Simulation summary

Within r2SCAN, rhombohedral Li$_5$YS$_4$ (R3m) is found to have a total magnetic moment per atom of 0.00 μ_B/atom. orthorhombic Rb$_2$CrBr$_4$ (Cmce) was studied in r2SCAN+rVV10 fit to orders, mean field, where its MFA Curie temperature from a fit to different magnetic orderings equals 624 K.